When Fe4Al3GaGe4 (space group I4mm) is calculated with SCAN, the DOS near E_F (about ±0.4 eV) is 0.547 states/eV per atom. When HgMgLi2F6 (space group R3) is calculated with LDA, the computed minimum direct band gap is 2.895 eV. We ran WC on CuRuHfSc (space group F-43m) and found that its DOS near E_F (about ±0.2 eV) is 0.616 states/eV per atom and its average band velocity magnitude at E_F is 4.376 10⁵ m/s. When LuLi2O6Br (space group R-3) (under an applied pressure of 8 GPa) is calculated with HSEsol, the computed energy gap is 3.54 eV. We ran PET-OMat-S (machine-learned potential) on InSnAu2Sb (space group P3m1) and found that its bulk modulus B_0 is 59 GPa. When Zr2NiSn (space group P21/m) is calculated with r²SCAN, the cell volume per atom is 20.0 A^3/atom. When Co8Pd (space group I4/mmm) is calculated with SevenNet-0 (machine-learned potential), the lowest Γ-point phonon frequency excluding acoustic modes (imaginary reported as negative) is 111.9 cm⁻¹. We ran GGA-PBEsol on Ca2VAsO7 (space group Cm) (+1% uniaxial strain along [100], other dimensions held) and found that its lowest Γ-point phonon frequency excluding acoustic modes (imaginary reported as negative) is 109.0 cm⁻¹, its average electronic part of the relative permittivity is 3.388 and its orientationally averaged refractive index in the long-wavelength limit is 1.841.